Calculated properties

r2SCAN+rVV10 predicts that a neutral Zn vacancy in CdZn3S4 [P-43m] (Zn-rich) has a ΔEf of 4.61 eV. r2SCAN meta-GGA predicts that a neutral vacancy on the iron sublattice (V_Fe) in CaFe2Si2 (calcium iron silicide) [I4/mmm] (μ_Fe at the Fe-rich limit) has a ΔEf of 1.72 eV. r2SCAN meta-GGA gives a neutral vacancy on the sulfur sublattice (V_S) in AgSbS [Pnma] (μ_S at the S-rich limit) a ΔEf of 1.07 eV. r2SCAN meta-GGA gives a neutral vacancy on the oxygen sublattice (V_O) in double perovskite PtMgLa2O6 (μ_O at the O-rich limit) a ΔEf of 3.35 eV. r2SCAN+rVV10 predicts that a neutral vacancy on the copper sublattice (V_Cu) in CuAu-ordered copper indium telluride [P-4m2] (μ_Cu at the Cu-rich limit) has a ΔEf of 0.17 eV. r2SCAN meta-GGA predicts that a neutral vacancy on the oxygen sublattice (V_O) in Al2Si2O7 [C2/c] (μ_O at the O-rich limit) has a ΔEf of 5.97 eV. r2SCAN meta-GGA predicts that a neutral vacancy on the gallium sublattice (V_Ga) in corundum-type gallium(III) oxide (μ_Ga at the Ga-rich limit) has a ΔEf of 9.68 eV. r2SCAN meta-GGA gives a neutral vacancy on the nitrogen sublattice (V_N) in NbMoN2 (niobium molybdenum nitride) [Pmmn] (μ_N at the N-rich limit) a ΔEf of 0.25 eV. r2SCAN meta-GGA gives a neutral vacancy on the nitrogen sublattice (V_N) in ScHf5N5 (scandium hafnium nitride) [C2/m] (μ_N at the N-rich limit) a ΔEf of 4.00 eV. r2SCAN+rVV10 gives a neutral vacancy on the antimony sublattice (V_Sb) in SbAs3Te6 [Cm] (μ_Sb at the Sb-rich limit) a ΔEf of 1.59 eV. r2SCAN meta-GGA gives a neutral vacancy on the silicon sublattice (V_Si) in zinc silicate phase III (μ_Si at the Si-rich limit) a ΔEf of 13.59 eV. r2SCAN meta-GGA predicts that a neutral vacancy on the iron sublattice (V_Fe) in intermetallic Y4Fe3Al16 [P4/mmm] (μ_Fe at the Fe-rich limit) has a ΔEf of 0.29 eV. r2SCAN+rVV10 predicts that a neutral vacancy on the cadmium sublattice (V_Cd) in ZnCd2Te2Se [Cmc2_1] (μ_Cd at the Cd-rich limit) has a ΔEf of 2.88 eV. r2SCAN meta-GGA gives a neutral vacancy on the selenium sublattice (V_Se) in AgMg2AlSe4 (silver magnesium aluminum selenide) [Pmn2_1] (μ_Se at the Se-rich limit) a ΔEf of 3.35 eV. r2SCAN meta-GGA gives a neutral vacancy on the oxygen sublattice (V_O) in orthorhombic perovskite gadolinium orthogallate (μ_O at the O-rich limit) a ΔEf of 5.76 eV. r2SCAN+rVV10 gives a neutral vacancy on the tellurium sublattice (V_Te) in AgSbTe [C2/m] (μ_Te at the Te-rich limit) a ΔEf of 0.98 eV.